compound  system  theory  remark  result
boron-doped amorphous silica (4 B per 15 Si, Si30B8O72 supercell)  reaction Si-O + H2O → Si-OH + H-O of one molecule with one Si-O bond, at one 1.63 Å bond picked for a low transition state and for a low product, with the attacked Si bonded to 4 O, and the leaving O to 1 B and 1 Si at an angle of 137° to the bond  r2SCAN on r2SCAN+rVV10 geometries  the same calculation in r2SCAN+rVV10 missed its lab check on reaction energies; the glass is a bond-switching model  reaction energy (from the free gas and the empty glass, negative if favourable) -0.64 eV
phosphosilicate glass with one P to eight Si (modelled as Si32P4O74)  reaction P-O + H2 → P-H + H-O of one molecule with one P-O bond, lowest found in a search over such bonds  r2SCAN+rVV10  this method missed its lab check on reaction energies; the glass is a bond-switching model  reaction energy (from the free gas and the empty glass, negative if favourable) -0.14 eV
a-Ta2O5 (4.7 OH/nm²)  reaction O-[C5H13O2Si]* + MoO2Cl2 → O-MoO2Cl* + [C5H13O2Si]Cl at a full inhibitor layer of trimethoxy(propyl)silane (bound by Si(nPr)(OMe)3 + H* → SiC5H13O2* + CH4O; 1.6 per nm²), less one molecule per cell,, 1.27 nm² cell  rev-vdW-DF2//r2SCAN+rVV10  not checked against measurements; one patch of a glass that a learned potential made; the slab has a lower form  reaction energy (from the separated reactants to the adsorbed products) 0.00 eV
reaction Ru(Me-amd)2(CO)* → Ru(Me-amd)(CO)* + Me-amd* on Al-terminated RuAl(100)  Me-amd: N,N'-dimethylacetamidinate  rev-vdW-DF2  this method puts whole depositions too far uphill  reaction energy (each species adsorbed separately) -0.76 eV